Computed values

1. AgNi<sub>3</sub> [Pm-3m]: r2SCAN enthalpy of formation 0.27 eV per atom